DFT results

NbTaLiNaO₆ (space group C2, monoclinic), +1% (100) biaxial strain by GGA-PBE → mean atomic volume 14 Å³ per atom